DFT results

Q: What does B1WC give for ordered GaSb0.625As0.375 [I-4m2] (remark: doubtful: it includes the strain energy of another functional's geometry)?
A: The excess enthalpy over a mechanical mixture of F-43m GaAs and F-43m GaSb is 33.93 meV atom⁻¹.